formula & symmetry & case & functional & remark & result \\
\hline
cubic YDS (Y$_{2}$Si$_{2}$O$_{7}$) & Fd$\bar{3}$m & -0.5% uniaxial strain along [110] & SCAN & doubtful & hole eff. mass (directional harmonic avg.) 1.490 m₀ \\
C4H5N3O2 & P1 & +2% uniaxial strain along [010], other dimensions held & r2SCAN+D3(BJ) & - & hole eff. mass (directional harmonic avg.) 1.607 m₀; E(ε) − E(0) 0.382 meV atom⁻¹; stress along the uniaxial loading direction (positive for tension) 0.634 GPa \\